DFT results

When RhLi7 (Fm-3m) is calculated with DFT-HSE06 (remark: doubtful: it includes the strain energy of another functional's geometry), the energy of formation is -0.04 eV per atom.

We ran LAK on MgCdHg2S4 (P4mm) (remark: doubtful: it includes the strain energy of another functional's geometry) and found that its energy of formation is -0.49 eV per atom.

When AgInGa5 (P4/mmm) is calculated with PET-MAD-S 1.6 (machine-learned potential), the energy of formation is 0.10 eV per atom.

We ran DFT-PBEsol on Hf3Ta5N8 (Amm2) and found that its energy of formation is -1.45 eV per atom.

When CuInOTe (P4/nmm) is calculated with DFT-r2SCAN, the energy of formation is -0.70 eV per atom.

When MgNa2SnSe4 (I-4) is calculated with DFT-PBEsol, the energy of formation is -0.86 eV per atom.

We ran DFT-r2SCAN on ZrNb2WC4 (C2/m) and found that its energy of formation is -0.58 eV per atom.

We ran WC on Ta2NbVO10 (Cm) (remark: doubtful: it includes the strain energy of another functional's geometry) and found that its energy of formation is -2.63 eV per atom.

We ran DFT-HSE06 on CaHfO3 (calcium hafnium oxide) (R-3) (remark: doubtful: it includes the strain energy of another functional's geometry) and found that its energy of formation is -3.54 eV per atom. Experimentally, CaHfO3 (Pnma) has a formation enthalpy of -425.1 kcal/mol (298 K).

We ran DFT-HSE06 on WCoNiCu (Pmmm) and found that its energy of formation is 0.60 eV per atom.

We ran PET-OMat-S (machine-learned potential) on MoCo3Si4 (R3) and found that its energy of formation is -0.43 eV per atom.

When VCrAs2 (Pmc2_1) is calculated with DFT-PBEsol, the energy of formation is -0.38 eV per atom.

We ran DFT (LDA) on C6H18B3Cl6N3Si3 (R3c) (remark: doubtful: it includes the strain energy of another functional's geometry) and found that its energy of formation is -0.66 eV per atom.

When Mg4RhCd2Ag (R-3m) is calculated with SCAN+rVV10 (remark: doubtful: it includes the strain energy of another functional's geometry), the energy of formation is -0.30 eV per atom.

We ran DFT-r2SCAN on CaSb2O4 (I4/mmm) (remark: doubtful: two programs disagree under PBEsol) and found that its energy of formation is -1.81 eV per atom.

We ran PET-OMAD-S (machine-learned potential) on SnSiSe (P4/nmm) and found that its energy of formation is 0.02 eV per atom.